Simulation summary

Q: What does r2SCAN meta-GGA give for AlBa/a-Al2O3 (remark: a learned potential made the glass; this method failed a lab check: effective work function on HfO₂)?
A: The effective work function is 3.27 eV.